Calculated properties

LDA on r2SCAN+rVV10 geometries gives a substrate-free ZrO2 film 6 cation layers thick, cut parallel to the (101) plane of the tetragonal P42/nmc crystal (indexed on a 3.6 × 3.6 × 5.2 Å cell, bare, doped with 1 La for Zr and 1 F for O per 45 Å² cell, dopants in the outermost cation layer) (remark: the same calculation in r2SCAN+rVV10 missed its lab check) a segregation energy from the film's middle (negative if favorable) of -2.130 eV per La. r2SCAN+rVV10 gives a freestanding (111)-oriented HfO2 thin film 6 cation layers thick, cut from the ferroelectric orthorhombic Pca2_1 phase (polar axis c, with 1 × (OH⁻ added on the positive face and H⁺ added on the negative face), doped with 1 La for Hf and 1 interstitial H per 45 Å² cell, dopants in the outermost cation layer at the polarization's negative face) (remark: this method missed its lab check) a segregation energy from the film's middle (negative if favorable) of -2.459 eV per La. PBEsol on r2SCAN+rVV10 geometries predicts that a free-standing (001) film of 6 cation layers cut from antipolar orthorhombic (Pbca) Hf0.5Zr0.5O2 (indexed on a 10.0 × 5.2 × 5.1 Å cell, Hf and Zr in alternate planes, bare, doped with 1 La for Hf and 1 interstitial H per 53 Å² cell, dopants in the second cation layer) (remark: the same calculation in r2SCAN+rVV10 missed its lab check; includes a rearrangement of a face with the dopants in the middle) has a segregation energy from the film's middle (negative if favorable) of -1.046 eV per La.